First-principles data

crystal & symmetry & case & functional & remark & result \\
\hline
hydrogen-terminated Si(110) surface & - & neutral P atom on Si's site, 1.25 nm² cell & r2SCAN+rVV10 & this method missed its lab check & E$_{seg}$ (layer 6 → top layer), negative if favorable 0.17 eV; E(layer 2) − E(layer 6) 0.05 eV; energy change on moving the atom from the sixth layer to the third layer 0.02 eV; ΔE(6→4), negative when favorable 0.00 eV; segregation energy from the sixth atomic layer to the top atomic layer, with that site's H gone to the gas as ½ H2 (negative if favourable) -0.87 eV \\
CH$_2$CHCH$_2$/NiAl(110), Al/Ni-terminated surface & - & 0.94 nm² cell & r2SCAN+rVV10//rev-vdW-DF2 & not checked against measurements & mean energy of formation per adsorbate from CH$_4$(g) and H$_2$(g) at 1.1 per nm² 3.13 eV; mean energy of formation per adsorbate from CH$_4$(g) and H$_2$(g) at 2.1 per nm² 3.19 eV; mean energy of formation per adsorbate from CH$_4$(g) and H$_2$(g) at 3.2 per nm² 3.23 eV; mean energy of formation per adsorbate from CH$_4$(g) and H$_2$(g) at 4.3 per nm² 3.25 eV; mean energy of formation per adsorbate from CH$_4$(g) and H$_2$(g) at 5.3 per nm² 3.56 eV; mean energy of formation per adsorbate from CH$_4$(g) and H$_2$(g) at 8.5 per nm² 4.12 eV \\
hexagonal lanthanum oxide & P-3m1, #164 & interstitial hydrogen atom adjacent to an interstitial hydrogen atom, in its lowest form at each charge & DFT (r2SCAN) & the pair may not be bound; not checked against measurements & Ω$_{rel}$ for q = -2 with E$_F$ at the valence-band maximum 6.4 Å^3; relaxation volume of the defect with charge -2, electron chemical potential at the CBM 5.8 Å^3; formation energy shift per percent of tensile biaxial (001) strain, q = -2, at E$_F$ = E$_V$ -225 meV/%; dE_f/dε for uniaxial stress ∥ [100] (ε > 0 in tension, q = -2, E$_F$ = E$_{VBM}$, min. over orientations) -48 meV/%; maximum strain derivative of the defect formation energy over orientations, uniaxial tension along [100], charge state -2, Fermi level at the VBM -34 meV/% \\
adsorbate-free Ru (0001) facet & - & surface Ru atom (bonded to 9 Ru, and to N and Mo of the adsorbate; 0.2 Å above the adsorbate-free surface's top heavy atom; one of 3 alike) beside intact adsorbed Mo(NMe2)4, coverage 0.99 per nm² & PBEsol ΔSCF on r2SCAN+rVV10 geometries & its lab check passed, but had no case like this & Ru 3d5/2 binding energy (referenced to the Fermi level, calibrated to one measured line) 279.98 eV; E$_B$(Ru 3d5/2) − E$_B$(substrate Ru 3d5/2) -0.01 eV \\
hafnon (hafnium silicate) & - & yttrium-for-silicon substitution & hybrid DFT (HSE06) & this charge state isn't settled & d$_{min}$(Y–O), q = +3 1.98 Å; Δr(Y) from the lattice site, q = +3 1.54 Å; d$_{min}$(Y–O), q = +2 2.02 Å; Δr(Y) from the lattice site, q = +2 1.35 Å; d$_{min}$(Y–O), q = +1 2.01 Å; Δr(Y) from the lattice site, q = +1 0.66 Å \\
N$_2$H$_4$/Mo(111) & - & - & detailed balance with unit sticking on rev-vdW-DF2 & this method missed its lab check on binding energies & log₁₀ of the desorption rate coefficient in s⁻¹ at 200 °C 1.8; log₁₀ of the desorption rate coefficient in s⁻¹ at 300 °C 4.4; log₁₀ of the desorption rate coefficient in s⁻¹ at 400 °C 6.2 \\
Ge (germanium) & - & interstitial fluorine atom adjacent to a carbon substitutional, in its lowest form at each charge & hybrid DFT (HSE06) & - & min eig(P$_{ij}$), elastic dipole tensor, q = +1, E$_F$ − E$_{VBM}$ = 0 (positive for expansion) -8.6 eV; middle eigenvalue of the elastic dipole tensor, charge state +1, E$_F$ at the valence band maximum (positive for lattice expansion) -8.3 eV; largest elastic dipole eigenvalue at charge +1, Fermi energy at the valence-band maximum (positive if the lattice expands) 2.7 eV \\
AlFI$_2$* → AlI$_2$* + F* on Al/Rh-terminated RhAl(110) & - & - & harmonic transition-state theory on r2SCAN+rVV10//rev-vdW-DF2 & the same calculation in rev-vdW-DF2 missed its lab check on barriers; a pose with a barely broken bond is lower; only an estimate, as no saddle converged & log10 k$_b$ (s⁻¹ per site, unit coverages) at 300 °C 11.6 \\
amorphous In-Ga-Zn-O (In:Ga:Zn = 2:1:1) & - & H atom (neighbours Zn at 1.73 Å (which has 3 O), In at 1.95 Å (4 O), In at 2.28 Å (5 O); nearest O at 2.87 and 2.89 Å) at an O vacancy holding one H (charge -1; as H on metal; the missing O was bonded to 3 In and 1 Zn; nearest metals Zn at 1.9 Å, In at 2.2 Å, In at 2.2 Å, In at 2.8 Å and Zn at 3.5 Å) & HSE06 on r2SCAN geometries & such values missed their lab check, which had only other elements; a learned potential made the glass; it may ionize in a larger cell; metals trap two of the electrons, and in HSE06 such forms are almost never as stable as charge +1 & NQCC C_Q for ²H 0.042 MHz; quadrupolar asymmetry parameter η$_Q$ 0.62 \\
anatase titanium dioxide & - & cobalt-for-titanium substitution, in its lowest form at each charge & DFT (r2SCAN) & not checked against measurements & Ω$_{rel}$ for q = -2 with E$_F$ at the valence-band maximum 2.5 Å^3; relaxation volume of the defect with charge -2, electron chemical potential at the CBM 3.6 Å^3 \\
gaseous BCl2(AsH3)⁺ & - & singlet, cation of: (arsine)dichloroboron & ωB97X-D3(BJ) & - & Hirshfeld atomic charge of B 0.16 e; q$_{Hirshfeld}$ per Cl atom 0.07 e; Hirshfeld charge on the arsine ligand 0.69 e \\
first intermediate in the aqueous cleavage of the Si-O bond of SiF3-OSiH3 (a cluster model of SiO2) by HF with HCl & - & 3 further explicit waters, etchant at 1 mol/L, its parts already together, associative path; at this point: adduct & ωB97M-V/SMD//B3LYP-D4 & - & Wiberg bond order between the central Si and the leaving O 0.65; central Si atomic charge (IAO) 2.06 e; IAO atomic charge on the departing O atom -0.99 e \\
a free-standing (001) film of 6 cation layers cut from tetragonal (P42/nmc) Hf0.5Zr0.5O2 & - & indexed on a 3.6 × 3.6 × 5.2 Å cell, Hf and Zr in alternate planes, with 2 HCl taken up on each face per 26 Å² cell & r2SCAN+rVV10 & not checked against measurements & cation layer 1–2 spacing change vs. bulk (layer 1 at surface, avg. of both sides) -1.1 %; cation layer 2–3 spacing change vs. bulk (layer 1 at surface, avg. of both sides) 0.1 %; cation layer 3–4 spacing change vs. bulk (layer 1 at surface, avg. of both sides) 0.1 % \\
Cu_i in amorphous Ta$_2$O$_5$ & - & charge +2, Fermi level at mid-gap, mean over cells' lowest sites & DD-PBE0 on r2SCAN geometries & not checked against measurements; a learned potential made the glass & solution energy referenced to the isolated Cu atom -3.53 eV \\
amorphous InGaZnO4 of low density (5.53 g/cm³) & - & O atom (bonded to 3 In and 1 Zn; 2.66 Å from the defect) at an O vacancy (charge 0; the missing O was bonded to 3 In; nearest metals In at 1.8 Å, In at 2.3 Å, In at 2.3 Å, Ga at 3.6 Å and Zn at 3.6 Å) & DFT (r2SCAN) & not checked against measurements; a learned potential made the glass; with the core hole its sign may differ & initial-state O 1s core-level binding energy shift relative to the O average in the defect-free film -0.16 eV; O 1s binding energy shift without final-state effects, relative to the same atom in the absence of the defect 0.13 eV \\
hexagonal Ti (titanium) & P6$_3$/mmc, #194 & copper on a titanium site at an I2-type (0001) stacking fault & DFT (r2SCAN) & this method missed its lab check; this method probably overstates the magnetism & change in fault energy per 1% of sites, estimated for a dilute random solid solution -14.6 mJ/m² \\